DFT results

When a (110) slab of orthorhombic barium thorate (space group Pnma) is calculated with r²SCAN+rVV10, the specific surface energy is 1.02 J m⁻².
When GaP with 5×10¹⁶ cm⁻³ Mg at +0.6% strain is calculated with effective-mass theory with HSE06 parameters and dopant level (remark: the next with an even envelope), the energy separation to the next level is 32.6 meV.